Calculated properties

formula & space group & method & result \\
\hline
NbPt$_{2}$Se$_{5}$Te & P3m1 & r2SCAN+SOC & near-Fermi-level density of states (DOS, window half-width ≈ 0.2 eV) 0.337 states/eV per atom \\
CuAg$_{5}$Sn$_{2}$ & Pm & DFT-r2SCAN & E$_{form}$ 0.05 eV atom⁻¹ \\